HSE06+BSE predicts that Rb2K2SeSO6 (P3m1) has a binding energy of the first direct exciton of 2.008 eV, an E_opt (first bright exciton) of 4.101 eV and an index of refraction n at a wavelength of 589 nm accounting for electron-hole attraction of 1.727.